Calculated properties

## cadmium silver gallium telluride (Cd₂AgGaTe₄) (I-42m, no. 121)
DFT-r2SCAN results
mass density: 5.754 g/cm3
average nearest-neighbor distance: 2.711 Å
unit cell dimension a: 6.461 Å
length of lattice vector c: 12.62 Å
average of the 4 shortest interatomic distances from the Cd site: 2.832 Å

## GaAl₆N₃As₄ (R3m, no. 160)
DFT-r2SCAN results
mass density: 3.988 g/cm3
average nearest-neighbor distance: 2.124 Å
unit cell dimension a: 3.615 Å
length of lattice vector c: 63.28 Å
average of the 4 shortest interatomic distances from the N site: 2.087 Å

## intermetallic Mg₂ScCu (F-43m, no. 216)
DFT-r2SCAN results
mass density: 3.519 g/cm3
average nearest-neighbor distance: 2.888 Å
unit cell dimension a: 6.669 Å
average of the 8 shortest interatomic distances from the Cu site: 2.888 Å

## A15 RhV₃
DFT-r2SCAN results
mass density: 7.942 g/cm3
average nearest-neighbor distance: 2.443 Å
unit cell dimension a: 4.747 Å
average of the 12 shortest interatomic distances from the Rh site: 2.653 Å
measured: a = 4.785 Å (A15)